With r2SCAN+rVV10, we obtain for MgAs₄ (P4₁2₁2) a shear modulus of elasticity of 31 GPa and a tensile modulus of 78 GPa.

With r2SCAN+rVV10, we obtain for Er₂HfS₅ (C2/m) a shear modulus of elasticity of 28 GPa and a tensile modulus of 70 GPa.

Calculations on FeNiSb₆ (Pn-3) with r2SCAN meta-GGA yield a shear modulus of elasticity of 62 GPa and a tensile modulus of 151 GPa.

Calculations on CdSiTe₃ (P-31m) with r2SCAN+D3 yield a shear modulus of elasticity of 9 GPa and a tensile modulus of 25 GPa.

With r2SCAN meta-GGA, we obtain for MnCo₂Ni (Fm-3m) a shear modulus of elasticity of 82 GPa and a tensile modulus of 213 GPa.

With r2SCAN meta-GGA, we obtain for NdNiGe3 (Cmmm) a shear modulus of elasticity of 72 GPa and a tensile modulus of 175 GPa.

Calculations on Sr2Cu2O5 (Pnma) with r2SCAN+U yield a shear modulus of elasticity of 29 GPa and a tensile modulus of 78 GPa.

Calculations on TlSnF₆ (R-3) with r2SCAN meta-GGA yield a shear modulus of elasticity of 10 GPa and a tensile modulus of 24 GPa.